compound & symmetry & case & method & peak figure of merit with holes at 600 K for the lattice scaled from 300 K \\
\hline
Au1 Cu2 Se4 V1 & P31 & temperature: 300 & derived from AMSET without the carriers' screening of phonons (r²SCAN's bands fitted to HSE06's, with spin-orbit coupling), and from the phonons' Boltzmann equation (r²SCAN) & 2.53 \\
In1 Li1 Ni1 Zr1 & F-43m & temperature: 300 & derived from AMSET without the carriers' screening of phonons (r²SCAN's bands fitted to HSE06's, with spin-orbit coupling), and from the phonons' Boltzmann equation (r²SCAN) & 0.65 \\
Cu4 Mg1 Nb2 Te8 & I-42m & - & derived from AMSET without the carriers' screening of phonons (r²SCAN's bands fitted to HSE06's, with spin-orbit coupling), and from the phonons' Boltzmann equation (r²SCAN+rVV10) & 0.45 \\
Ag2 In2 S5 Zn1 & Cm & - & derived from AMSET without the carriers' screening of phonons (r²SCAN's bands fitted to HSE06's, with spin-orbit coupling), and from the phonons' Boltzmann equation (r²SCAN) & 0.34 \\
β-iron tetraphosphide & C2/c & - & derived from AMSET without the carriers' screening of phonons (r²SCAN's bands fitted to HSE06's, with spin-orbit coupling), and from the phonons' Boltzmann equation (r²SCAN) & 0.13 \\
Cd1 Hg2 S4 Zn1 & I-42m & temperature: 300 & derived from AMSET without the carriers' screening of phonons (r²SCAN's bands fitted to HSE06's, with spin-orbit coupling), and from the phonons' Boltzmann equation (r²SCAN+rVV10) & 0.77 \\
In1 Li1 Pd1 Ti1 & F-43m & temperature: 600, bands: hse06, carriers: holes, doping: 19 & derived from AMSET without the carriers' screening of phonons (r²SCAN's bands fitted to HSE06's, with spin-orbit coupling), and from the phonons' Boltzmann equation (r²SCAN) & 1.02 \\
CdZnSbAs & P21/c & - & derived from AMSET without the carriers' screening of phonons (r²SCAN's bands fitted to HSE06's, with spin-orbit coupling), and from the phonons' Boltzmann equation (r²SCAN) & 1.10 \\
As3 Hg4 P5 & P1 & temperature: 300 & derived from AMSET without the carriers' screening of phonons (r²SCAN's bands fitted to HSE06's, with spin-orbit coupling), and from the phonons' Boltzmann equation (r²SCAN+rVV10) & 1.70 \\
In3 S3 Tl1 & Pnnm & temperature: 300 & derived from AMSET without the carriers' screening of phonons (r²SCAN's bands fitted to HSE06's, with spin-orbit coupling), and from the phonons' Boltzmann equation (r²SCAN+rVV10) & 0.34 \\
Au3 Lu3 Sb4 & I-43d & temperature: 300 & derived from AMSET without the carriers' screening of phonons (r²SCAN's bands fitted to HSE06's, with spin-orbit coupling), and from the phonons' Boltzmann equation (r²SCAN+rVV10) & 2.38 \\
Sb2Te3 (antimony tritelluride) & P63mc & temperature: 600, bands: hse06, carriers: holes, doping: 19 & derived from AMSET without the carriers' screening of phonons (r²SCAN's bands fitted to HSE06's, with spin-orbit coupling), and from the phonons' Boltzmann equation (r²SCAN+rVV10) & 0.28 \\
Ag1 B1 O4 Zn2 & I-42m & - & derived from AMSET without the carriers' screening of phonons (r²SCAN's bands fitted to HSE06's, with spin-orbit coupling), and from the phonons' Boltzmann equation (r²SCAN) & 0.12 \\
Au3 Cu1 Si2 Te8 Zn2 & P-4 & - & derived from AMSET without the carriers' screening of phonons (r²SCAN's bands fitted to HSE06's, with spin-orbit coupling), and from the phonons' Boltzmann equation (r²SCAN) & 1.79 \\
Cu3 Ga1 Hg1 Si1 Te8 Zn2 & P222 & - & derived from AMSET without the carriers' screening of phonons (r²SCAN's bands fitted to HSE06's, with spin-orbit coupling), and from the phonons' Boltzmann equation (r²SCAN) & 0.52 \\
Ga1 K2 Sn4 Tl1 & Cc & temperature: 300 & derived from AMSET without the carriers' screening of phonons (r²SCAN's bands fitted to HSE06's, with spin-orbit coupling), and from the phonons' Boltzmann equation (r²SCAN) & 2.16 \\
AgCu3O2 & I4132 & temperature: 600, bands: hse06, carriers: holes, doping: 19 & derived from AMSET without the carriers' screening of phonons (r²SCAN's bands fitted to HSE06's, with spin-orbit coupling), and from the phonons' Boltzmann equation (r²SCAN+U) & 0.4 \\
Cd3 Mg1 Sb4 & Pc & temperature: 300 & derived from AMSET without the carriers' screening of phonons (r²SCAN's bands fitted to HSE06's, with spin-orbit coupling), and from the phonons' Boltzmann equation (r²SCAN+rVV10) & 0.7 \\
Cu1 La3 O6 & P2/m & - & derived from AMSET without the carriers' screening of phonons (r²SCAN's bands fitted to HSE06's, with spin-orbit coupling), and from the phonons' Boltzmann equation (r²SCAN+U) & 0.040 \\
Ga2Te5 & C2/m & temperature: 300 & derived from AMSET without the carriers' screening of phonons (r²SCAN's bands fitted to HSE06's, with spin-orbit coupling), and from the phonons' Boltzmann equation (r²SCAN+rVV10) & 0.39 \\
Ag1 Au2 Cu1 Si2 Te8 Zn2 & P2 & - & derived from AMSET without the carriers' screening of phonons (r²SCAN's bands fitted to HSE06's, with spin-orbit coupling), and from the phonons' Boltzmann equation (r²SCAN) & 1.89 \\
Be1 Cu2 Se4 Si1 & I-42m & - & derived from AMSET without the carriers' screening of phonons (r²SCAN's bands fitted to HSE06's, with spin-orbit coupling), and from the phonons' Boltzmann equation (r²SCAN) & 0.24 \\
In2 Ir1 Zn1 & P42/mnm & temperature: 300 & derived from AMSET without the carriers' screening of phonons (r²SCAN's bands fitted to HSE06's, with spin-orbit coupling), and from the phonons' Boltzmann equation (r²SCAN) & 0.94 \\
Hg1 Sb3 Zn2 & P21/c & - & derived from AMSET without the carriers' screening of phonons (r²SCAN's bands fitted to HSE06's, with spin-orbit coupling), and from the phonons' Boltzmann equation (r²SCAN) & 2.95 \\